First-principles data

1. (101̄1)-oriented Ti₂V₂W₃ surface (R3̄m, rhombohedral), 3.7 Å film: HSE06 hybrid DFT (remark: doubtful: it includes the strain energy of another functional's geometry) surface energy σ 2.9 J m-2
2. (110)-oriented TiNiAg surface (I4mm, tetragonal), 13.4 Å film: DFT-LDA (remark: doubtful: it includes the strain energy of another functional's geometry) surface energy σ 1.9 J m-2
3. Al2CS (I-42d), (110) surface, 5.3 Å film: HISS (remark: doubtful: it includes the strain energy of another functional's geometry) surface energy σ 1.7 J m-2
4. (110)-oriented Zr₃Zn₄In₂ surface (C2/m, monoclinic), 7.9 Å film: mBEEF (remark: doubtful: it includes the strain energy of another functional's geometry) surface energy σ 1.6 J m-2
5. (100)-oriented LaAu₂Ag₂ surface (I4/mmm, tetragonal), 8.0 Å film: r2SCAN+SOC (remark: doubtful: it includes the strain energy of another functional's geometry) surface energy σ 1.1 J m-2
6. (010)-oriented Hf₂ZrRhAu₂Al₃ surface (Amm2, orthorhombic), 5.8 Å film: MACE-MPA-0 (machine-learned potential) surface energy σ 1.8 J m-2
7. (100)-oriented BaPd₂GeAs surface (I4/mmm, tetragonal), 8.8 Å film: PET-OMAD-S (machine-learned potential) surface energy σ 0.9 J m-2
8. (101)-oriented Ti₄SiBi₂ surface (I4/mcm, tetragonal), 4.4 Å film: r2SCAN meta-GGA surface energy σ 1.3 J m-2
9. (100)-oriented Ni₆SiS₂ surface (I4mm, tetragonal), 6.9 Å film: r2SCAN meta-GGA surface energy σ 1.3 J m-2
10. (112̄0)-oriented Co₇Ni₂ surface (P3̄1m, trigonal), 8.5 Å film: DFT (PBEsol) surface energy σ 2.9 J m-2
11. (001)-oriented Ti₂TaW₂Mo₄ surface (C2/m, monoclinic), 13.4 Å film: r2SCAN meta-GGA surface energy σ 2.7 J m-2
12. (110)-oriented MgAg₂Zn surface (Fm3̄m, cubic), 6.8 Å film: DFT (PBEsol) surface energy σ 1.0 J m-2
13. (100)-oriented perovskite calcium stannate surface, 5.7 Å film: HSE06 hybrid DFT surface energy σ 1.2 J m-2
14. (112̄0)-oriented KTiS₂ surface (R3m, rhombohedral), 7.1 Å film: r2SCAN meta-GGA surface energy σ 0.3 J m-2
15. (101)-oriented Hf₃FeRh₂ surface (P4/mmm, tetragonal), 11.9 Å film: HSE06 hybrid DFT (remark: doubtful: it includes the strain energy of another functional's geometry) surface energy σ 2.4 J m-2
16. (001)-oriented Li₃Ba₂NbN₄ surface (C2/c, monoclinic), 9.6 Å film: r2SCAN meta-GGA surface energy σ 0.9 J m-2
17. (112̄0)-oriented Ta₂Nb₂C₃ surface (R3̄m, rhombohedral), 7.8 Å film: PET-OMAD-S (machine-learned potential) surface energy σ 3.4 J m-2
18. NbSe4 (P4/mcc), (100) surface, 11.8 Å film: HSE06 hybrid DFT (remark: doubtful: it includes the strain energy of another functional's geometry) surface energy σ 0.1 J m-2
19. (100)-oriented CaNiGe surface (P4/nmm, tetragonal), 6.2 Å film: SCAN+rVV10 (remark: doubtful: it includes the strain energy of another functional's geometry) surface energy σ 1.1 J m-2
20. Al5P2Sb3 (Imm2), (100) surface, 6.2 Å film: r2SCAN meta-GGA surface energy σ 0.8 J m-2
21. (110)-oriented fluorite-type PtSn₂ surface, 4.6 Å film: r2SCAN+SOC surface energy σ 0.8 J m-2
22. RhCoCuAl3 (Amm2), (010) surface, 10.4 Å film: HSE06 hybrid DFT (remark: doubtful: it includes the strain energy of another functional's geometry) surface energy σ 1.6 J m-2
23. (101̄0)-oriented Ni₂Cu₇ surface (P3̄1m, trigonal), 7.5 Å film: PET-OMat-S (machine-learned potential) surface energy σ 1.9 J m-2
24. (110)-oriented tetragonal germanium phosphide surface (I4mm, tetragonal), 5.0 Å film: HISS (remark: doubtful: it includes the strain energy of another functional's geometry) surface energy σ 0.5 J m-2
25. (100)-oriented Si₇C surface (I4̄2m, tetragonal), 7.8 Å film: DFT (PBEsol) surface energy σ 1.7 J m-2
26. PtPd3Au2 (P4/mmm), (110) surface, 11.9 Å film: MACE-MPA-0 (machine-learned potential) surface energy σ 1.4 J m-2
27. Ca3STe2 (P-3m1), (11-20) surface, 4.3 Å film: SCAN+rVV10 (remark: doubtful: it includes the strain energy of another functional's geometry) surface energy σ 0.7 J m-2
28. MgHg2Zn2Te5 (I-4m2), (100) surface, 6.7 Å film: r2SCAN meta-GGA surface energy σ 0.3 J m-2
29. (110)-oriented Cs₂KIrH₆ surface (Fm3̄m, cubic), 6.2 Å film: DFT-LDA (remark: doubtful: it includes the strain energy of another functional's geometry) surface energy σ 0.4 J m-2
30. (001)-oriented Sc₅S₂ surface (C2/c, monoclinic), 12.4 Å film: r2SCAN meta-GGA surface energy σ 1.3 J m-2
31. (112̄0)-oriented MgBeZn₂Te₄ surface (P3m1, trigonal), 8.5 Å film: DFT (PBEsol) surface energy σ 0.3 J m-2
32. KF (Pm-3m), (110) surface, 6.7 Å film: LAK (remark: doubtful: it includes the strain energy of another functional's geometry) surface energy σ 0.4 J m-2